Computed values

| compound | space group | system | theory | remark | hole mass (harmonic mean over directions) [m_e] |
|---|---|---|---|---|---|
| Ca3Sc3Si2TaO14 | P321 | - | DFT-r2SCAN | doubtful | 3.997 |
| AlB2N3 | Cm | at 1.5 GPa | r²SCAN+rVV10 | doubtful | 1.061 |
| C4H5N3O2 | P1 | at 2 GPa | r²SCAN+D3(BJ) | - | 1.622 |
| BaCaHf2O6 | Fm-3m | using the BaSrHf2O6 cell parameters | DFT-HSE06 | doubtful | 1.243 |